Computed values

| crystal | system | functional | remark | nuclear quadrupole coupling constant C_Q of ¹⁷O [MHz] |
|---|---|---|---|---|
| amorphous InGaZnO4 | O atom (bonded to 3 In, 1 Ga and 1 Zn; 3.89 Å from the defect) at interstitial H (charge +1; as a hydroxyl; nearest metals Zn at 2.2 Å, Ga at 2.4 Å, In at 2.7 Å, Ga at 2.8 Å and In at 2.9 Å) | LAK on r2SCAN geometries | such values missed their lab check; a learned potential made the glass | 0.89 |